Calculated properties

NbS (P3m1) by r²SCAN → electronic density of states near the Fermi level (within about 0.4 eV) 0.573 states/eV per atom